DFT results

Task: estimate the r2SCAN+rVV10 result for a (103)-oriented Y2W5O2 surface in I4/mmm, no. 139.
Answer: E_vac − E_F 3.9 eV